At the DFT (PBEsol) level, RuCo2Ni2Si10 in R-3m shows an a of 3.773 Å, a c lattice constant of 47.78 Å, a density of 5.221 g/cm^3, a mean distance to the closest neighbouring atom of 2.293 Å, a minimum distance from Co to its nearest neighbors of 2.244 Å and a longest Co bond length in the first coordination shell of 2.335 Å.

At the rev-vdW-DF2 level, Ge4SSe3 in Pmm2 shows an a of 3.980 Å, a lattice parameter b of 4.016 Å, a c lattice constant of 11.25 Å, a density of 5.168 g/cm^3, a mean distance to the closest neighbouring atom of 2.496 Å and a minimum distance from Ge to its nearest neighbors of 2.380 Å.

At the r2SCAN meta-GGA level, disilver carbonate (Ag2CO3) in C2/m (at 7.5 GPa) shows an a of 9.034 Å, a lattice parameter b of 5.195 Å, a c lattice constant of 6.378 Å, a density of 6.669 g/cm^3, a mean distance to the closest neighbouring atom of 1.663 Å and a minimum distance from O to its nearest neighbors of 1.289 Å. In the lab, Ag2CO3 (P21/m) at ambient pressure shows a density of 6.1 g/cm³.

At the DFT (PBEsol) level, a sheet of BiSbTe3 shows an a of 4.290 Å, a mean distance to the closest neighbouring atom of 3.039 Å, a thickness excluding van der Waals radii of 7.432 Å, a minimum distance from Bi to its nearest neighbors of 3.036 Å and a longest Bi bond length in the first coordination shell of 3.224 Å.

According to DFT-LDA, FePtNi2 in Pmmm (-2.4% biaxial strain in the (001) plane) has an a of 2.520 Å, a lattice parameter b of 3.390 Å, a c lattice constant of 5.311 Å, a density of 13.48 g/cm^3, a mean distance to the closest neighbouring atom of 2.452 Å and a minimum distance from Pt to its nearest neighbors of 2.520 Å.

According to DFT (PBEsol), Mg2Cd3Zn3O8 in P3m1 (-2.4% uniaxial strain along [0001]) has an a of 3.387 Å, a c lattice constant of 21.51 Å, a density of 5.516 g/cm^3, a mean distance to the closest neighbouring atom of 1.999 Å, a minimum distance from Zn to its nearest neighbors of 1.946 Å and a longest Zn bond length in the first coordination shell of 2.022 Å.

At the DFT (PBEsol) level, GeSiN2O in Cc (+1% biaxial strain in the (001) plane) shows an a of 9.237 Å, a lattice parameter b of 5.705 Å, a c lattice constant of 4.980 Å, a density of 3.663 g/cm^3, a mean distance to the closest neighbouring atom of 1.702 Å and a minimum distance from O to its nearest neighbors of 1.633 Å.

At the DFT (PBE) level, In4AlGa3N7P in Pm (+4.5% biaxial strain in the (001) plane) shows an a of 8.497 Å, a lattice parameter b of 3.611 Å, a c lattice constant of 8.063 Å, a density of 5.540 g/cm^3, a mean distance to the closest neighbouring atom of 2.078 Å and a minimum distance from P to its nearest neighbors of 2.304 Å.

At the DFT (PBEsol) level, MgZnGaAl3O8 in R3m shows an a of 5.753 Å, a c lattice constant of 14.26 Å, a density of 4.490 g/cm^3 and a mean distance to the closest neighbouring atom of 1.930 Å.

At the DFT (PBE) level, cesium trichlorocobaltate(II) (CsCoCl3) in P63/mmc (spins ferromagnetic) shows an a of 7.394 Å, a c lattice constant of 5.948 Å, a density of 3.517 g/cm^3 and a mean distance to the closest neighbouring atom of 2.692 Å. When CsCoCl3 (hexagonal, CsNiCl3 type, P63/mmc) is measured, a = 7.19, c = 6.03 Å.

According to PBE+D3(BJ), Pt2SSe3 in P2/m has an a of 6.447 Å, a lattice parameter b of 3.720 Å, a c lattice constant of 9.596 Å, a density of 9.512 g/cm^3, a mean distance to the closest neighbouring atom of 2.466 Å and an angle β between the conventional lattice vectors a and c of 90.26 degrees.

At the DFT (PBEsol) level, PdCo in R-3m (-0.75% biaxial strain in the (0001) plane) (remark: not the ground state) shows an a of 2.624 Å, a c lattice constant of 12.69 Å, a density of 10.88 g/cm^3, a mean distance to the closest neighbouring atom of 2.602 Å, a minimum distance from Co to its nearest neighbors of 2.602 Å and a longest Co bond length in the first coordination shell of 2.624 Å.